Computed values

With r²SCAN, we obtain for the crystalline MoAlN$_2$/a-ZrO$_2$ interface, with 2 O/nm² at the interface (remark: a learned potential made the glass; this method failed its lab check) an effective work function of 4.072 eV.
With r²SCAN, we obtain for the Co$_3$Ir/a-ZrO$_2$ interface (remark: a learned potential made the glass; this method failed a lab check: effective work function on HfO₂) an effective work function of 4.557 eV.
With r²SCAN, we obtain for the SbSr/a-Al$_2$O$_3$ interface (remark: a learned potential made the glass; this method failed a lab check: effective work function on HfO₂) an effective work function of 3.526 eV.
With r²SCAN, we obtain for the CdIr/a-HfO$_2$ interface (remark: a learned potential made the glass; this method failed a lab check: effective work function on HfO₂) an effective work function of 3.887 eV.
Calculations on the crystalline MoRe/a-ZrO$_2$ interface, with 7 O/nm² at the interface with r²SCAN (remark: a learned potential made the glass; this method failed its lab check) yield an effective work function of 4.433 eV.
Calculations on the Hf$_3$Y/a-ZrO$_2$ interface with r²SCAN (remark: a learned potential made the glass; this method failed a lab check: effective work function on HfO₂) yield an effective work function of 3.610 eV.
Calculations on the crystalline Ir$_3$Pt/a-ZrO$_2$ interface with r²SCAN (remark: a learned potential made the glass; this method failed its lab check) yield an effective work function of 5.104 eV.
With r²SCAN, we obtain for the largely disordered Ti$_3$Ni/a-HfSiO$_4$ interface, with 4.5 O/nm² at the interface (remark: a learned potential made the glass; this method failed its lab check) an effective work function of 3.661 eV.
With r²SCAN, we obtain for crystalline Ir3Nb on amorphous ZrO2 with 7 O/nm² between them (remark: a learned potential made the glass; this method failed its lab check) an effective work function of 5.233 eV.
Calculations on the crystalline Pt$_3$Mo/a-ZrO$_2$ interface, with 4.5 O/nm² at the interface with r²SCAN (remark: a learned potential made the glass; this method failed its lab check) yield an effective work function of 5.155 eV.
Calculations on the crystalline Cu/a-HfO$_2$ interface, with 4.5 O/nm² at the interface with r²SCAN (remark: a learned potential made the glass; this method failed its lab check) yield an effective work function of 5.719 eV.
With r²SCAN, we obtain for the crystalline MoTaN$_2$/a-Al$_2$O$_3$ interface (remark: a learned potential made the glass; this method failed its lab check) an effective work function of 5.122 eV.
With r²SCAN, we obtain for the largely disordered BaTi/a-HfO$_2$ interface (remark: a learned potential made the glass; this method failed its lab check) an effective work function of 3.364 eV.
With r²SCAN, we obtain for the OsTi/a-HfO$_2$ interface (remark: a learned potential made the glass; this method failed a lab check: effective work function on HfO₂) an effective work function of 3.683 eV.
With r²SCAN, we obtain for the crystalline Ti$_3$MoN$_4$/a-HfO$_2$ interface (remark: a learned potential made the glass; this method failed its lab check) an effective work function of 3.947 eV.
With r²SCAN, we obtain for the crystalline HfMoC$_2$/a-Al$_2$O$_3$ interface, with 4.5 O/nm² at the interface (remark: a learned potential made the glass; this method failed its lab check) an effective work function of 4.041 eV.
Calculations on the Co/a-ZrO$_2$ interface with r²SCAN (remark: a learned potential made the glass; this method failed a lab check: effective work function on HfO₂) yield an effective work function of 4.368 eV.
With r²SCAN, we obtain for the crystalline Mo$_3$ZrN$_4$/a-ZrO$_2$ interface, with 4.5 O/nm² at the interface (remark: a learned potential made the glass; this method failed its lab check) an effective work function of 4.815 eV.
With r²SCAN, we obtain for the crystalline W$_3$ZrC$_4$/a-HfO$_2$ interface, with 2 O/nm² at the interface (remark: a learned potential made the glass; this method failed its lab check) an effective work function of 4.880 eV.
With r²SCAN, we obtain for Ta3Mn on amorphous SiO2 (remark: a learned potential made the glass) an effective work function of 3.953 eV and a work function of the parted electrode of 3.832 eV.
With r²SCAN, we obtain for crystalline TiZrN2 on amorphous HfSiO4 with 2 O/nm² between them (remark: a learned potential made the glass; this method failed its lab check) an effective work function of 4.403 eV.
Calculations on Mo3Ti on amorphous Al2O3 with r²SCAN (remark: a learned potential made the glass; this method failed a lab check: effective work function on HfO₂) yield an effective work function of 3.900 eV.
With r²SCAN, we obtain for the crystalline Zr$_3$AlN$_4$/a-HfO$_2$ interface, with 2 O/nm² at the interface (remark: a learned potential made the glass; this method failed its lab check) an effective work function of 3.553 eV.
Calculations on the crystalline AlNb/a-HfO$_2$ interface with r²SCAN (remark: a learned potential made the glass; this method failed its lab check) yield an effective work function of 3.807 eV.